DFT results

formula & symmetry & method & calculated minimum vertical gap between the valence and conduction bands [eV] & calculated SOC-corrected band gap [eV] & calculated direct band gap with SOC [eV] \\
\hline
SbOF3 & P-1 & hybrid DFT (HSE06) & 4.95 & 4.90 & 4.96 \\